{"compound": "Mn2GeI6", "space_group": "P-31m", "method": "r2SCAN+U+rVV10", "density ρ [g/cc]": 5.04, "ΔE vs. competing phases [meV/atom]": 0}
{"compound": "BiMg2FeO6", "space_group": "R3", "method": "r2SCAN meta-GGA", "density ρ [g/cc]": 6.12, "ΔE vs. competing phases [meV/atom]": 33, "cohesive energy [eV per atom]": 4.67}
{"compound": "YNi2Ga", "space_group": "Pmma", "method": "r2SCAN meta-GGA", "density ρ [g/cc]": 7.15, "ΔE vs. competing phases [meV/atom]": 10, "cohesive energy [eV per atom]": 4.62, "density of states at the Fermi level [per eV per atom]": 0.51}
{"compound": "rock-salt calcium telluride", "method": "r2SCAN+rVV10", "density ρ [g/cc]": 4.35, "ΔE vs. competing phases [meV/atom]": -998, "cohesive energy [eV per atom]": 4.29, "experimental value": "density 4.33 g/cm³ (B1), cohesive energy 662 kJ/mol, or 3.43 eV per atom (heats of formation)"}
{"compound": "MnPd5", "space_group": "Cmmm", "method": "r2SCAN meta-GGA", "density ρ [g/cc]": 10.92, "ΔE vs. competing phases [meV/atom]": -6, "cohesive energy [eV per atom]": 4.22, "density of states at the Fermi level [per eV per atom]": 0.71}
{"compound": "Ag2InBO4", "space_group": "I-4", "method": "r2SCAN meta-GGA", "density ρ [g/cc]": 6.77, "ΔE vs. competing phases [meV/atom]": 165, "cohesive energy [eV per atom]": 4.53}
{"compound": "K2Al2Sb2O7", "space_group": "P-3m1", "method": "r2SCAN meta-GGA", "density ρ [g/cc]": 3.64, "ΔE vs. competing phases [meV/atom]": -44, "cohesive energy [eV per atom]": 4.94}
{"compound": "HfZnAl", "space_group": "Imma", "method": "OFR2", "density ρ [g/cc]": 9.23, "density of states at the Fermi level [per eV per atom]": 0.65}
{"compound": "Mn3Fe13", "space_group": "Amm2", "method": "r2SCAN meta-GGA", "density ρ [g/cc]": 7.65, "ΔE vs. competing phases [meV/atom]": 76, "cohesive energy [eV per atom]": 4.32, "density of states at the Fermi level [per eV per atom]": 0.73}
{"compound": "CaPd3O4", "space_group": "Pm-3n", "method": "r2SCAN meta-GGA", "density ρ [g/cc]": 7.35, "ΔE vs. competing phases [meV/atom]": -104, "cohesive energy [eV per atom]": 4.57, "density of states at the Fermi level [per eV per atom]": 0.13}
{"compound": "YIn(AsO4)2", "space_group": "I-4m2", "method": "r2SCAN meta-GGA", "density ρ [g/cc]": 5.28, "ΔE vs. competing phases [meV/atom]": 27, "cohesive energy [eV per atom]": 5.00}
{"compound": "BaCa2Ti2O7", "space_group": "I4/mmm", "method": "r2SCAN meta-GGA", "density ρ [g/cc]": 4.66, "ΔE vs. competing phases [meV/atom]": 26, "cohesive energy [eV per atom]": 6.32}
{"compound": "double perovskite Ba2NiMoO6", "method": "r2SCAN+U", "density ρ [g/cc]": 6.64, "ΔE vs. competing phases [meV/atom]": -23}
{"compound": "HfZrCo4B4", "space_group": "P4/mmm", "method": "r2SCAN meta-GGA", "density ρ [g/cc]": 9.01, "ΔE vs. competing phases [meV/atom]": 19, "cohesive energy [eV per atom]": 6.19, "density of states at the Fermi level [per eV per atom]": 0.32}
{"compound": "B2 ScRu", "method": "revTPSS", "density ρ [g/cc]": 7.56, "density of states at the Fermi level [per eV per atom]": 0.85, "experimental value": "density 7.4 g/cm³ (B2)"}
{"compound": "AgCuGa2Te2Se2", "space_group": "C2", "method": "r2SCAN+rVV10", "density ρ [g/cc]": 5.86, "ΔE vs. competing phases [meV/atom]": 34, "cohesive energy [eV per atom]": 3.37}
{"compound": "Mg2AsF", "space_group": "P21/m", "method": "r2SCAN meta-GGA", "density ρ [g/cc]": 3.48, "ΔE vs. competing phases [meV/atom]": 142, "cohesive energy [eV per atom]": 3.58}
{"compound": "HfTiZnN", "space_group": "Cmcm", "method": "r2SCAN meta-GGA", "density ρ [g/cc]": 9.05, "ΔE vs. competing phases [meV/atom]": 131, "cohesive energy [eV per atom]": 5.38, "density of states at the Fermi level [per eV per atom]": 0.53}
{"compound": "SrCaO2", "space_group": "R-3m", "system": "no spin", "method": "r2SCAN+rVV10", "density ρ [g/cc]": 4.34, "cohesive energy [eV per atom]": 5.60}
{"compound": "Sc3ZnC", "space_group": "Imma", "method": "r2SCAN meta-GGA", "density ρ [g/cc]": 3.94, "ΔE vs. competing phases [meV/atom]": -17, "cohesive energy [eV per atom]": 4.76, "density of states at the Fermi level [per eV per atom]": 0.85}
{"compound": "SrGd2O4", "space_group": "Pnma", "method": "r2SCAN meta-GGA", "density ρ [g/cc]": 7.31, "ΔE vs. competing phases [meV/atom]": -1, "cohesive energy [eV per atom]": 6.54}
{"compound": "Ti2CrPd", "space_group": "P4/mmm", "method": "r2SCAN meta-GGA", "density ρ [g/cc]": 7.18, "ΔE vs. competing phases [meV/atom]": 31, "cohesive energy [eV per atom]": 4.55, "density of states at the Fermi level [per eV per atom]": 0.63}
{"compound": "B20 manganese monogermanide", "method": "r2SCAN meta-GGA", "density ρ [g/cc]": 7.40, "ΔE vs. competing phases [meV/atom]": 88, "cohesive energy [eV per atom]": 3.62, "density of states at the Fermi level [per eV per atom]": 0.41}
{"compound": "orthorhombic Cu2GeSe3", "space_group": "Imm2", "method": "r2SCAN meta-GGA", "density ρ [g/cc]": 5.60, "ΔE vs. competing phases [meV/atom]": 12, "cohesive energy [eV per atom]": 3.50, "density of states at the Fermi level [per eV per atom]": 0.12, "experimental value": "density 5.57 g/cm³"}